{"compound": "the reaction RuO4* → RuO3* + O* on Ru(0001) precovered with 5.9 O per nm²", "system": "1.02 nm² cell", "method": "harmonic transition-state theory on r2SCAN+rVV10//rev-vdW-DF2", "remark": "the same calculation in rev-vdW-DF2 missed its lab check on clean surfaces' barriers; a bond is so stretched that an adsorbate may be little more than its pieces; an adsorbed state may be short-lived; a ligand has nearly left the adsorbed molecule; no saddle was found on the path; may be too fast, as any rise to the separated fragments isn't counted", "log10 of the forward rate constant in s⁻¹ (200 °C)": 12.9, "log10 of the forward rate constant in s⁻¹ (300 °C)": 13.0, "log10 of the forward rate constant in s⁻¹ (400 °C)": 13.1}
{"compound": "cubic diamond (carbon)", "system": "single vacancy neighboring oxygen on a lattice site, charge +2, atom: O with 3 C at 1.55 to 1.56 Å, part of the defect", "method": "HSE06 ΔSCF on r2SCAN geometries", "remark": "such values missed their lab check", "core-level O 1s binding-energy shift (relative to interstitial O at charge 0) [eV]": 4.07}